Relaxed structures from a DFT study of the reaction O-BCl2* + H2O → O-BCl(OH)* + HCl (co-reactant's ligand exchange; following O-H* + BCl3 → O-BCl2* + HCl; the grafted B is bonded to two O of the surface) on hydroxylated monoclinic HfO2(-111), with 2.3 terminal OH and 2.3 bridging OH per nm²

They can include metastable forms, forms that only their symmetry keeps from distorting, and reference structures, such as a clean host or a free molecule. Many lattices were held, and may come from another functional. Learned potentials proposed many of the starting structures, and made any amorphous part.

A slab (1 B, 2 Cl, 13 H, 36 Hf and 79 O atoms), relaxed in r2SCAN+rVV10 with the first 45 atoms held:
131
Lattice="11.8704 0 0 -4.9449 11.0328 0 0 0 27.5" pbc="T T F"
H 5.751 0.775 6.004
H 0.148 4.439 6
H 6.411 8.122 6.001
O 6.536 0.742 6.556
O 0.933 4.409 6.553
O 7.196 8.091 6.554
H 7.313 2.317 6.789
H 1.708 5.995 6.787
H -3.897 9.674 6.787
O 7.827 3.063 7.194
O 2.221 6.74 7.193
O -3.384 10.418 7.194
O 10.59 0.437 7.717
O 4.985 4.115 7.717
O -0.62 7.793 7.717
O 4.18 0.523 7.891
O -1.425 4.201 7.891
O 4.84 7.878 7.891
O 1.743 1.992 8.309
Hf 9.5 2.307 8.263
O 8.008 5.67 8.308
Hf 3.895 5.984 8.263
O 2.403 9.348 8.307
Hf -1.71 9.662 8.263
Hf 6.26 0.164 8.485
O 8.253 0.694 8.528
Hf 3.756 2.563 8.468
Hf 0.655 3.841 8.484
O 2.648 4.372 8.528
Hf -1.849 6.241 8.467
Hf 6.92 7.519 8.484
O -2.957 8.05 8.527
Hf 4.416 9.918 8.467
Hf 0.508 0.409 8.787
Hf 6.774 4.087 8.787
Hf 1.168 7.764 8.787
O 5.817 2.116 9.188
O 0.213 5.793 9.187
O 6.478 9.47 9.187
O -0.556 2.245 9.378
O 5.71 5.923 9.378
O 0.104 9.6 9.378
O 8.502 3.201 9.728
O 2.897 6.879 9.728
O -2.708 10.556 9.728
O 3.704 2.764 10.43
O -1.902 6.453 10.437
O 4.357 10.128 10.437
O 6.615 0.144 10.795
O 1.006 3.831 10.773
O 7.276 7.508 10.796
O 0.209 0.297 10.941
O 6.476 3.978 10.938
O 0.863 7.661 10.944
Hf 5.503 1.978 11.29
Hf -0.115 5.657 11.297
Hf 6.131 9.343 11.302
Hf -0.267 2.279 11.53
Hf 5.997 5.965 11.536
O 4.228 0.416 11.608
O -1.387 4.088 11.587
O 4.877 7.767 11.597
Hf 0.39 9.641 11.584
O 9.632 1.674 11.686
Hf 8.512 3.484 11.747
O 4.02 5.371 11.666
O -1.588 9.034 11.693
Hf -2.681 10.859 11.742
Hf 2.896 7.179 11.751
Hf 8.374 0.106 12.01
Hf 2.758 3.811 11.959
Hf -2.832 7.453 11.993
O 1.782 1.803 12.329
O 8.036 5.47 12.352
O 2.41 9.16 12.369
O 7.236 1.938 12.507
O 1.624 5.633 12.493
O -3.968 9.305 12.495
O 4.557 3.023 12.823
O -1.064 6.643 12.871
O 5.187 10.31 12.876
O -0.253 2.595 13.546
O 5.994 6.248 13.569
O 0.331 9.885 13.629
O 8.799 3.498 13.89
O 3.193 7.187 13.902
O -2.355 10.902 13.934
O 2.434 3.698 14.043
O -3.157 7.344 14.111
O 3.092 11.022 14.115
Hf 1.488 1.716 14.459
Hf 7.735 5.355 14.48
Hf 2.093 9.035 14.506
O 5.6 1.437 14.745
Hf -3.685 9.343 14.65
O 0.23 0.137 14.783
Hf 7.597 1.939 14.803
Hf 4.498 3.27 14.78
O 0 5.049 14.775
Hf 1.99 5.607 14.803
O 6.262 8.764 14.823
Hf -1.099 6.793 14.872
Hf 5.112 10.571 14.906
Hf -1.27 3.441 15.022
O 6.516 3.793 14.983
Hf 4.984 7.155 15.034
O 0.891 7.429 15.002
Hf -0.579 10.949 15.147
O 9.665 1.591 15.42
O 4.067 5.275 15.411
O 3.27 1.771 15.515
O 9.511 5.249 15.526
O -1.577 8.93 15.451
O 3.895 8.965 15.555
O 0.408 2.657 16.091
O 6.694 6.383 16.093
O 1.145 10.091 16.061
H 0.93 3.407 16.497
H 1.647 10.801 16.538
H 7.239 7.047 16.55
O 7.31 1.374 16.735
O 1.719 4.938 16.706
O -3.569 8.987 16.692
B -2.195 8.909 16.77
O 5.898 10.581 17.091
H 11.202 0.443 17.197
H 6.682 9.992 17.177
H 8.073 1.35 17.32
H 2.487 4.911 17.284
Cl -1.461 7.38 17.639
Cl -1.476 10.577 17.628

A slab (1 B, 2 Cl, 13 H, 36 Hf and 79 O atoms), relaxed in r2SCAN+rVV10 with the first 45 atoms held:
131
Lattice="11.8704 0 0 -4.9449 11.0328 0 0 0 27.5" pbc="T T F"
H 5.751 0.775 6.004
H 0.148 4.439 6
H 6.411 8.122 6.001
O 6.536 0.742 6.556
O 0.933 4.409 6.553
O 7.196 8.091 6.554
H 7.313 2.317 6.789
H 1.708 5.995 6.787
H -3.897 9.674 6.787
O 7.827 3.063 7.194
O 2.221 6.74 7.193
O -3.384 10.418 7.194
O 10.59 0.437 7.717
O 4.985 4.115 7.717
O -0.62 7.793 7.717
O 4.18 0.523 7.891
O -1.425 4.201 7.891
O 4.84 7.878 7.891
O 1.743 1.992 8.309
Hf 9.5 2.307 8.263
O 8.008 5.67 8.308
Hf 3.895 5.984 8.263
O 2.403 9.348 8.307
Hf -1.71 9.662 8.263
Hf 6.26 0.164 8.485
O 8.253 0.694 8.528
Hf 3.756 2.563 8.468
Hf 0.655 3.841 8.484
O 2.648 4.372 8.528
Hf -1.849 6.241 8.467
Hf 6.92 7.519 8.484
O -2.957 8.05 8.527
Hf 4.416 9.918 8.467
Hf 0.508 0.409 8.787
Hf 6.774 4.087 8.787
Hf 1.168 7.764 8.787
O 5.817 2.116 9.188
O 0.213 5.793 9.187
O 6.478 9.47 9.187
O -0.556 2.245 9.378
O 5.71 5.923 9.378
O 0.104 9.6 9.378
O 8.502 3.201 9.728
O 2.897 6.879 9.728
O -2.708 10.556 9.728
O 3.698 2.759 10.428
O -1.91 6.446 10.44
O 4.357 10.113 10.435
O 6.599 0.134 10.787
O 1.004 3.826 10.773
O 7.286 7.51 10.802
O 0.207 0.284 10.943
O 6.482 3.99 10.94
O 0.863 7.663 10.942
Hf 5.493 1.975 11.286
Hf -0.117 5.656 11.292
Hf 6.153 9.332 11.291
Hf -0.271 2.272 11.522
Hf 6 5.968 11.539
O 4.225 0.411 11.633
O -1.38 4.081 11.61
O 4.881 7.776 11.607
Hf 0.375 9.636 11.605
O 9.621 1.674 11.651
O 4.022 5.376 11.668
Hf 2.898 7.184 11.744
O -1.596 9.029 11.678
Hf 8.51 3.487 11.751
Hf -2.689 10.844 11.761
Hf 8.352 0.12 11.973
Hf 2.757 3.81 11.954
Hf -2.82 7.452 12.023
O 1.774 1.795 12.33
O 8.047 5.481 12.385
O 2.397 9.164 12.366
O 7.227 1.938 12.474
O 1.634 5.639 12.483
O -3.979 9.292 12.546
O 4.556 3.034 12.814
O 5.203 10.354 12.842
O -1.046 6.642 12.854
O -0.294 2.488 13.549
O 5.999 6.254 13.568
O 0.286 9.842 13.676
O 8.786 3.451 13.884
O 3.191 7.201 13.909
O -2.387 10.874 13.934
O 2.416 3.69 14.028
O 3.078 11.019 14.073
O -3.043 7.382 14.169
Hf 1.463 1.684 14.463
Hf 7.722 5.34 14.504
Hf 2.085 9.032 14.496
O 5.596 1.452 14.736
O -0.004 4.997 14.703
Hf 7.585 1.925 14.808
Hf 4.488 3.266 14.769
Hf 2.004 5.599 14.775
O 6.244 8.763 14.766
Hf -3.681 9.332 14.756
Hf 5.114 10.559 14.803
Hf -1.062 6.69 14.876
O 0.226 0.098 15.018
Hf -1.284 3.374 15.027
O 6.506 3.796 14.965
Hf 4.995 7.155 15.035
O 0.877 7.408 14.993
Hf -0.585 10.983 15.223
O 9.675 1.531 15.409
O 4.055 5.269 15.388
O 3.234 1.774 15.461
O 9.512 5.169 15.51
O 3.911 9.005 15.556
O -1.755 9.313 15.882
O 1.176 10.061 16.048
O 0.425 2.686 16.069
O 6.685 6.383 16.077
H 0.939 3.45 16.458
H 7.238 7.1 16.491
H 1.632 10.694 16.638
O 7.365 1.479 16.747
O 1.694 4.966 16.681
O -3.757 8.537 16.707
B -2.435 8.748 17.014
H 8.136 1.489 17.319
H 2.448 4.93 17.276
Cl -1.333 7.146 17.479
Cl 4.415 0.599 17.807
H -1.608 10.353 18.22
O -2.311 9.557 18.31
H -3.182 9.925 18.515

A slab (1 B, 2 Cl, 13 H, 36 Hf and 79 O atoms), relaxed in r2SCAN+rVV10 with the first 45 atoms held:
131
Lattice="11.8704 0 0 -4.9449 11.0328 0 0 0 27.5" pbc="T T F"
H 5.751 0.775 6.004
H 0.148 4.439 6
H 6.411 8.122 6.001
O 6.536 0.742 6.556
O 0.933 4.409 6.553
O 7.196 8.091 6.554
H 7.313 2.317 6.789
H 1.708 5.995 6.787
H -3.897 9.674 6.787
O 7.827 3.063 7.194
O 2.221 6.74 7.193
O -3.384 10.418 7.194
O 10.59 0.437 7.717
O 4.985 4.115 7.717
O -0.62 7.793 7.717
O 4.18 0.523 7.891
O -1.425 4.201 7.891
O 4.84 7.878 7.891
O 1.743 1.992 8.309
Hf 9.5 2.307 8.263
O 8.008 5.67 8.308
Hf 3.895 5.984 8.263
O 2.403 9.348 8.307
Hf -1.71 9.662 8.263
Hf 6.26 0.164 8.485
O 8.253 0.694 8.528
Hf 3.756 2.563 8.468
Hf 0.655 3.841 8.484
O 2.648 4.372 8.528
Hf -1.849 6.241 8.467
Hf 6.92 7.519 8.484
O -2.957 8.05 8.527
Hf 4.416 9.918 8.467
Hf 0.508 0.409 8.787
Hf 6.774 4.087 8.787
Hf 1.168 7.764 8.787
O 5.817 2.116 9.188
O 0.213 5.793 9.187
O 6.478 9.47 9.187
O -0.556 2.245 9.378
O 5.71 5.923 9.378
O 0.104 9.6 9.378
O 8.502 3.201 9.728
O 2.897 6.879 9.728
O -2.708 10.556 9.728
O 3.703 2.763 10.427
O -1.915 6.451 10.443
O 4.354 10.108 10.435
O 6.599 0.134 10.782
O 1.002 3.825 10.774
O 7.292 7.508 10.811
O 0.203 0.282 10.944
O 6.492 3.997 10.946
O 0.864 7.662 10.939
Hf 5.493 1.975 11.285
Hf -0.126 5.661 11.302
Hf 6.157 9.328 11.293
Hf -0.272 2.274 11.523
Hf 6.008 5.974 11.545
O 4.226 0.413 11.626
O -1.383 4.076 11.606
O 4.881 7.775 11.606
Hf 0.37 9.632 11.585
O 9.615 1.673 11.65
O 4.029 5.375 11.67
Hf 2.899 7.182 11.744
O -1.598 9.032 11.664
Hf 8.513 3.49 11.755
Hf -2.697 10.844 11.754
Hf 2.757 3.809 11.947
Hf 8.35 0.12 11.969
Hf -2.8 7.453 12.052
O 1.773 1.8 12.323
O 8.059 5.49 12.415
O 2.38 9.163 12.374
O 7.221 1.935 12.482
O 1.642 5.634 12.48
O -3.982 9.29 12.553
O 4.558 3.028 12.817
O 5.187 10.351 12.839
O -1.051 6.629 12.857
O -0.298 2.479 13.55
O 6.012 6.262 13.578
O 0.251 9.829 13.666
O 8.788 3.439 13.884
O 3.214 7.203 13.899
O -2.384 10.876 13.893
O 2.424 3.677 14.024
O 3.062 11.019 14.074
O -2.985 7.438 14.24
Hf 1.469 1.69 14.461
Hf 7.723 5.335 14.524
Hf 2.076 9.022 14.495
O 0.008 4.958 14.703
O 5.588 1.462 14.754
Hf 7.584 1.924 14.804
Hf 4.483 3.27 14.771
Hf 2.011 5.591 14.762
O 6.226 8.773 14.75
Hf -3.709 9.364 14.773
Hf 5.095 10.561 14.8
Hf -1.051 6.637 14.944
O 0.9 7.392 14.912
O 0.202 0.121 14.973
Hf -1.281 3.356 15.04
O 6.509 3.797 14.977
Hf 4.992 7.162 15.036
Hf -0.6 10.982 15.148
O 9.651 1.524 15.427
O 4.066 5.271 15.38
O 3.242 1.766 15.494
O 9.499 5.129 15.532
O 3.89 9.008 15.562
O 1.098 10.058 16.048
O 0.432 2.668 16.071
O 6.691 6.397 16.088
O -2 9.789 16.134
H 0.946 3.435 16.46
H 7.216 7.103 16.536
H 1.588 10.7 16.606
O 7.319 1.438 16.744
O 1.723 4.927 16.656
O 7.971 8.693 16.776
B -2.77 9.296 17.188
H 8.092 1.441 17.316
H 2.463 4.923 17.27
Cl -0.988 7.174 17.327
Cl 4.577 0.74 18.135
O -2.462 9.716 18.465
H -1.308 10.891 18.455
H -3.048 9.371 19.144

A slab (1 B, 2 Cl, 13 H, 36 Hf and 79 O atoms), relaxed in r2SCAN+rVV10 with the first 45 atoms held:
131
Lattice="11.8704 0 0 -4.9449 11.0328 0 0 0 27.5" pbc="T T F"
H 5.751 0.775 6.004
H 0.148 4.439 6
H 6.411 8.122 6.001
O 6.536 0.742 6.556
O 0.933 4.409 6.553
O 7.196 8.091 6.554
H 7.313 2.317 6.789
H 1.708 5.995 6.787
H -3.897 9.674 6.787
O 7.827 3.063 7.194
O 2.221 6.74 7.193
O -3.384 10.418 7.194
O 10.59 0.437 7.717
O 4.985 4.115 7.717
O -0.62 7.793 7.717
O 4.18 0.523 7.891
O -1.425 4.201 7.891
O 4.84 7.878 7.891
O 1.743 1.992 8.309
Hf 9.5 2.307 8.263
O 8.008 5.67 8.308
Hf 3.895 5.984 8.263
O 2.403 9.348 8.307
Hf -1.71 9.662 8.263
Hf 6.26 0.164 8.485
O 8.253 0.694 8.528
Hf 3.756 2.563 8.468
Hf 0.655 3.841 8.484
O 2.648 4.372 8.528
Hf -1.849 6.241 8.467
Hf 6.92 7.519 8.484
O -2.957 8.05 8.527
Hf 4.416 9.918 8.467
Hf 0.508 0.409 8.787
Hf 6.774 4.087 8.787
Hf 1.168 7.764 8.787
O 5.817 2.116 9.188
O 0.213 5.793 9.187
O 6.478 9.47 9.187
O -0.556 2.245 9.378
O 5.71 5.923 9.378
O 0.104 9.6 9.378
O 8.502 3.201 9.728
O 2.897 6.879 9.728
O -2.708 10.556 9.728
O 3.715 2.774 10.437
O -1.892 6.472 10.428
O 4.354 10.138 10.438
O 6.628 0.165 10.815
O 1.013 3.823 10.785
O 7.275 7.524 10.781
O 0.205 0.305 10.95
O 6.47 3.968 10.947
O 0.862 7.663 10.943
Hf 5.506 1.982 11.292
Hf -0.107 5.653 11.289
Hf 6.134 9.343 11.288
O -1.392 4.091 11.531
Hf 5.995 5.972 11.524
O 4.225 0.418 11.566
Hf -0.284 2.29 11.582
O 4.869 7.761 11.565
Hf 0.393 9.653 11.584
O 9.616 1.672 11.701
Hf 8.521 3.503 11.731
O 4.027 5.348 11.698
O -1.572 9.049 11.724
Hf -2.685 10.874 11.748
Hf 2.896 7.164 11.753
Hf 8.375 0.097 12.034
Hf 2.751 3.795 11.976
Hf -2.83 7.472 11.968
O 1.766 1.808 12.349
O 8.034 5.502 12.303
O 2.403 9.142 12.362
O 1.618 5.624 12.499
O -3.968 9.319 12.487
O 7.24 1.953 12.576
O 4.54 2.924 12.868
O -1.062 6.631 12.852
O 5.166 10.264 12.868
O 6.007 6.297 13.547
O -0.273 2.642 13.593
O 0.387 10.014 13.637
O 8.86 3.583 13.817
O 3.195 7.17 13.9
O -2.331 10.913 13.937
O 2.437 3.706 14.06
O -3.142 7.378 14.073
O 3.042 10.991 14.144
Hf 7.758 5.399 14.426
Hf 1.442 1.735 14.47
Hf 2.124 9.024 14.493
Hf -3.661 9.352 14.647
Hf 7.696 2.033 14.738
O 0.243 0.115 14.771
Hf 4.513 3.283 14.807
O 6.511 3.841 14.804
O -0.029 5.038 14.848
Hf 1.964 5.589 14.822
Hf -1.087 6.808 14.838
O 6.297 8.727 14.846
Hf 5.122 10.51 14.883
Hf 4.991 7.134 15.037
O 0.897 7.429 14.978
O 5.735 1.497 15.147
O 9.718 1.457 15.132
Hf -1.385 3.45 15.172
Hf -0.556 10.987 15.17
O 4.077 5.261 15.429
O 3.274 1.769 15.488
O -2.377 5.361 15.518
O -1.552 8.95 15.456
O 3.896 8.913 15.569
O 0.363 2.629 16.141
O 6.701 6.338 16.094
O 1.125 9.986 16.099
O 8.605 3.03 16.437
H 7.242 7.009 16.545
H 0.885 3.362 16.559
O 1.741 4.961 16.74
O -3.535 8.997 16.703
B -2.171 8.906 16.766
H 8.174 3.782 16.861
H 1 9.532 16.939
O 5.875 10.589 17.081
H 11.137 0.465 17.206
H 6.676 10.03 17.18
H 2.537 4.927 17.278
Cl -1.42 10.62 17.639
Cl -1.394 7.432 17.673

A slab (1 B, 2 Cl, 13 H, 36 Hf and 79 O atoms), relaxed in r2SCAN+rVV10 with the first 45 atoms held:
131
Lattice="11.8704 0 0 -4.9449 11.0328 0 0 0 27.5" pbc="T T F"
H 5.751 0.775 6.004
H 0.148 4.439 6
H 6.411 8.122 6.001
O 6.536 0.742 6.556
O 0.933 4.409 6.553
O 7.196 8.091 6.554
H 7.313 2.317 6.789
H 1.708 5.995 6.787
H -3.897 9.674 6.787
O 7.827 3.063 7.194
O 2.221 6.74 7.193
O -3.384 10.418 7.194
O 10.59 0.437 7.717
O 4.985 4.115 7.717
O -0.62 7.793 7.717
O 4.18 0.523 7.891
O -1.425 4.201 7.891
O 4.84 7.878 7.891
O 1.743 1.992 8.309
Hf 9.5 2.307 8.263
O 8.008 5.67 8.308
Hf 3.895 5.984 8.263
O 2.403 9.348 8.307
Hf -1.71 9.662 8.263
Hf 6.26 0.164 8.485
O 8.253 0.694 8.528
Hf 3.756 2.563 8.468
Hf 0.655 3.841 8.484
O 2.648 4.372 8.528
Hf -1.849 6.241 8.467
Hf 6.92 7.519 8.484
O -2.957 8.05 8.527
Hf 4.416 9.918 8.467
Hf 0.508 0.409 8.787
Hf 6.774 4.087 8.787
Hf 1.168 7.764 8.787
O 5.817 2.116 9.188
O 0.213 5.793 9.187
O 6.478 9.47 9.187
O -0.556 2.245 9.378
O 5.71 5.923 9.378
O 0.104 9.6 9.378
O 8.502 3.201 9.728
O 2.897 6.879 9.728
O -2.708 10.556 9.728
O 3.703 2.763 10.43
O -1.902 6.453 10.437
O 4.357 10.128 10.437
O 6.615 0.144 10.795
O 1.006 3.831 10.773
O 7.276 7.508 10.797
O 0.209 0.296 10.942
O 6.475 3.978 10.938
O 0.863 7.661 10.944
Hf 5.502 1.977 11.289
Hf -0.115 5.657 11.297
Hf 6.131 9.343 11.303
Hf -0.268 2.279 11.53
Hf 5.997 5.964 11.536
O 4.228 0.415 11.607
O -1.388 4.088 11.587
O 4.877 7.767 11.6
Hf 0.389 9.641 11.584
O 9.632 1.673 11.686
Hf 8.512 3.483 11.748
O 4.019 5.371 11.667
O -1.589 9.034 11.693
Hf -2.682 10.858 11.742
Hf 2.896 7.179 11.752
Hf 8.373 0.106 12.01
Hf 2.758 3.811 11.959
Hf -2.832 7.452 11.994
O 1.782 1.803 12.33
O 8.035 5.47 12.353
O 2.41 9.159 12.369
O 7.236 1.938 12.507
O 1.624 5.633 12.494
O -3.969 9.305 12.496
O 4.556 3.023 12.824
O -1.065 6.642 12.872
O 5.188 10.311 12.876
O -0.254 2.595 13.546
O 5.993 6.247 13.57
O 0.331 9.886 13.629
O 8.798 3.497 13.891
O 3.191 7.186 13.903
O -2.356 10.902 13.935
O 2.433 3.697 14.044
O -3.158 7.344 14.112
O 3.092 11.022 14.114
Hf 1.488 1.716 14.459
Hf 7.734 5.354 14.482
Hf 2.092 9.034 14.506
O 5.599 1.437 14.746
Hf -3.687 9.343 14.653
O 0.228 0.137 14.784
Hf 7.596 1.939 14.805
Hf 4.497 3.27 14.781
O 0 5.049 14.779
Hf 1.989 5.607 14.805
O 6.261 8.764 14.825
Hf -1.1 6.793 14.874
Hf 5.111 10.571 14.906
Hf -1.271 3.441 15.022
O 6.515 3.792 14.985
Hf 4.983 7.154 15.033
O 0.891 7.429 15.003
Hf -0.58 10.949 15.148
O 9.665 1.591 15.419
O 4.066 5.275 15.412
O 3.269 1.771 15.516
O 9.51 5.248 15.527
O -1.576 8.93 15.451
O 3.894 8.965 15.555
O 0.406 2.655 16.092
O 6.692 6.381 16.093
O 1.145 10.09 16.062
H 0.928 3.403 16.499
H 1.647 10.798 16.54
H 7.234 7.043 16.555
O 7.313 1.376 16.735
O 1.722 4.939 16.708
O -3.568 8.988 16.693
B -2.194 8.909 16.771
O 5.89 10.588 17.093
H 11.197 0.451 17.192
H 6.672 9.999 17.185
H 8.075 1.354 17.32
H 2.494 4.911 17.28
Cl -1.46 7.379 17.639
Cl -1.474 10.576 17.629

A slab (1 B, 2 Cl, 13 H, 36 Hf and 79 O atoms), relaxed in r2SCAN+rVV10 with the first 45 atoms held:
131
Lattice="11.8704 0 0 -4.9449 11.0328 0 0 0 27.5" pbc="T T F"
H 5.751 0.775 6.004
H 0.148 4.439 6
H 6.411 8.122 6.001
O 6.536 0.742 6.556
O 0.933 4.409 6.553
O 7.196 8.091 6.554
H 7.313 2.317 6.789
H 1.708 5.995 6.787
H -3.897 9.674 6.787
O 7.827 3.063 7.194
O 2.221 6.74 7.193
O -3.384 10.418 7.194
O 10.59 0.437 7.717
O 4.985 4.115 7.717
O -0.62 7.793 7.717
O 4.18 0.523 7.891
O -1.425 4.201 7.891
O 4.84 7.878 7.891
O 1.743 1.992 8.309
Hf 9.5 2.307 8.263
O 8.008 5.67 8.308
Hf 3.895 5.984 8.263
O 2.403 9.348 8.307
Hf -1.71 9.662 8.263
Hf 6.26 0.164 8.485
O 8.253 0.694 8.528
Hf 3.756 2.563 8.468
Hf 0.655 3.841 8.484
O 2.648 4.372 8.528
Hf -1.849 6.241 8.467
Hf 6.92 7.519 8.484
O -2.957 8.05 8.527
Hf 4.416 9.918 8.467
Hf 0.508 0.409 8.787
Hf 6.774 4.087 8.787
Hf 1.168 7.764 8.787
O 5.817 2.116 9.188
O 0.213 5.793 9.187
O 6.478 9.47 9.187
O -0.556 2.245 9.378
O 5.71 5.923 9.378
O 0.104 9.6 9.378
O 8.502 3.201 9.728
O 2.897 6.879 9.728
O -2.708 10.556 9.728
O 3.713 2.77 10.438
O -1.892 6.469 10.428
O 4.352 10.133 10.44
O 6.627 0.164 10.816
O 1.014 3.822 10.787
O 7.272 7.524 10.782
O 0.205 0.305 10.949
O 6.47 3.966 10.946
O 0.862 7.662 10.942
Hf 5.506 1.981 11.292
Hf -0.107 5.652 11.289
Hf 6.132 9.343 11.291
O -1.39 4.09 11.537
Hf 5.994 5.969 11.522
O 4.226 0.418 11.574
Hf -0.284 2.287 11.584
O 4.87 7.76 11.577
Hf 0.392 9.652 11.584
O 9.614 1.672 11.694
Hf 8.523 3.502 11.731
O 4.024 5.346 11.693
O -1.573 9.049 11.721
Hf -2.685 10.876 11.748
Hf 2.895 7.163 11.751
Hf 8.375 0.097 12.037
Hf 2.75 3.791 11.979
Hf -2.83 7.471 11.966
O 8.035 5.502 12.299
O 1.765 1.805 12.356
O 2.401 9.141 12.364
O 1.619 5.626 12.499
O -3.967 9.323 12.485
O 7.24 1.95 12.578
O -1.061 6.635 12.848
O 4.544 2.927 12.868
O 5.17 10.276 12.87
O 5.999 6.263 13.544
O -0.28 2.621 13.596
O 0.38 10.006 13.638
O 8.857 3.585 13.818
O 3.191 7.176 13.902
O -2.347 10.906 13.941
O 2.435 3.704 14.062
O -3.144 7.369 14.069
O 3.035 10.981 14.149
Hf 7.759 5.391 14.425
Hf 1.432 1.732 14.488
Hf 2.121 9.026 14.496
Hf -3.667 9.345 14.643
Hf 7.695 2.03 14.736
Hf 4.513 3.279 14.807
O 6.512 3.835 14.822
O -0.033 5.039 14.831
Hf 1.96 5.591 14.816
Hf -1.09 6.802 14.834
O 6.289 8.708 14.776
O 0.239 0.102 14.855
Hf 5.132 10.512 14.888
Hf 4.99 7.127 15.021
O 0.892 7.431 14.981
O 5.732 1.485 15.141
O 9.71 1.456 15.103
Hf -1.382 3.439 15.184
Hf -0.564 10.982 15.169
O 4.073 5.258 15.427
O 3.274 1.765 15.487
O -2.377 5.356 15.523
O -1.563 8.944 15.459
O 3.895 8.91 15.593
O 0.388 2.675 16.12
O 6.699 6.35 16.092
O 1.112 9.977 16.112
O 8.612 3.019 16.436
H 0.903 3.412 16.538
H 7.249 7.025 16.525
O 1.735 4.991 16.743
O -3.552 8.967 16.701
B -2.184 8.896 16.768
H 8.185 3.772 16.862
H 0.933 9.468 16.91
O 5.822 10.359 17.099
H 6.739 10.011 17.165
H 2.536 4.942 17.273
H 5.271 9.778 17.635
Cl -1.45 10.61 17.636
Cl -1.395 7.428 17.679

A slab (1 B, 2 Cl, 13 H, 36 Hf and 79 O atoms), relaxed in r2SCAN+rVV10 with the first 45 atoms held:
131
Lattice="11.8704 0 0 -4.9449 11.0328 0 0 0 27.5" pbc="T T F"
H 5.751 0.775 6.004
H 0.148 4.439 6
H 6.411 8.122 6.001
O 6.536 0.742 6.556
O 0.933 4.409 6.553
O 7.196 8.091 6.554
H 7.313 2.317 6.789
H 1.708 5.995 6.787
H -3.897 9.674 6.787
O 7.827 3.063 7.194
O 2.221 6.74 7.193
O -3.384 10.418 7.194
O 10.59 0.437 7.717
O 4.985 4.115 7.717
O -0.62 7.793 7.717
O 4.18 0.523 7.891
O -1.425 4.201 7.891
O 4.84 7.878 7.891
O 1.743 1.992 8.309
Hf 9.5 2.307 8.263
O 8.008 5.67 8.308
Hf 3.895 5.984 8.263
O 2.403 9.348 8.307
Hf -1.71 9.662 8.263
Hf 6.26 0.164 8.485
O 8.253 0.694 8.528
Hf 3.756 2.563 8.468
Hf 0.655 3.841 8.484
O 2.648 4.372 8.528
Hf -1.849 6.241 8.467
Hf 6.92 7.519 8.484
O -2.957 8.05 8.527
Hf 4.416 9.918 8.467
Hf 0.508 0.409 8.787
Hf 6.774 4.087 8.787
Hf 1.168 7.764 8.787
O 5.817 2.116 9.188
O 0.213 5.793 9.187
O 6.478 9.47 9.187
O -0.556 2.245 9.378
O 5.71 5.923 9.378
O 0.104 9.6 9.378
O 8.502 3.201 9.728
O 2.897 6.879 9.728
O -2.708 10.556 9.728
O 3.697 2.768 10.436
O -1.901 6.448 10.437
O 4.361 10.127 10.432
O 6.602 0.15 10.793
O 1.015 3.826 10.789
O 7.281 7.511 10.788
O 0.208 0.294 10.941
O 6.474 3.983 10.938
O 0.863 7.657 10.944
Hf 5.476 1.993 11.312
Hf -0.106 5.653 11.296
Hf 6.148 9.333 11.284
Hf -0.264 2.281 11.533
Hf 5.997 5.965 11.537
O 4.217 0.41 11.619
O -1.38 4.086 11.592
O 4.878 7.773 11.582
Hf 0.384 9.64 11.576
O 9.627 1.674 11.669
Hf 8.515 3.492 11.741
O 4.027 5.37 11.686
Hf 2.901 7.178 11.746
O -1.593 9.033 11.69
Hf -2.692 10.85 11.752
Hf 8.354 0.118 11.972
Hf 2.778 3.795 11.999
Hf -2.832 7.456 11.996
O 8.036 5.476 12.348
O 2.417 9.163 12.346
O 1.769 1.792 12.352
O 7.237 1.949 12.496
O 1.637 5.632 12.505
O -3.985 9.301 12.513
O 4.543 2.994 12.862
O -1.06 6.641 12.859
O 5.194 10.329 12.852
O -0.292 2.537 13.561
O 6.012 6.306 13.562
O 0.344 9.882 13.62
O 8.82 3.497 13.878
O 3.206 7.223 13.898
O -2.399 10.865 13.945
O 8.026 0 14.077
O 2.425 3.684 14.082
O -3.143 7.349 14.111
Hf 1.462 1.696 14.485
Hf 7.742 5.368 14.472
Hf 2.104 9.037 14.481
Hf 7.593 1.96 14.746
Hf -3.69 9.327 14.716
O 5.609 1.418 14.76
O 0.002 5.034 14.757
Hf 1.998 5.615 14.79
O 6.255 8.787 14.843
Hf 5.113 10.586 14.811
Hf 4.484 3.275 14.897
O 6.513 3.811 14.864
Hf -1.084 6.778 14.856
O 0.207 0.119 14.95
Hf -1.269 3.432 15.042
Hf 4.99 7.165 15.034
O 0.905 7.426 14.972
Hf -0.589 10.942 15.129
O 9.622 1.563 15.428
O 4.06 5.314 15.385
O -1.503 8.905 15.432
O 3.234 1.712 15.495
O 9.514 5.244 15.53
O 3.907 9.023 15.558
O 0.417 2.696 16.087
O 6.698 6.381 16.085
O 1.157 10.072 16.053
H 0.938 3.451 16.482
H 7.244 7.03 16.565
H 1.632 10.679 16.643
O 1.736 4.959 16.702
O -3.465 8.833 16.698
B -2.107 8.803 16.739
O 7.256 1.728 16.784
H 5.934 2.559 17.127
O 5.023 3.008 17.09
H 2.512 4.936 17.269
H 8.023 1.778 17.362
H 4.409 2.385 17.501
Cl -1.266 7.36 17.625
Cl -1.417 10.595 17.61
